DFT results

According to TPSS, ilmenite-type MnO₃Sn has a net moment of 0.0 μB/atom.